DFT results

Within PBE0, Al1 As3 In5 P3 [#6] (remark: doubtful: it includes the strain energy of another functional's geometry) is found to have an enthalpy of mixing ΔH_mix from the Pm end members In2PAs and Al2PAs of 7.669 meV/atom.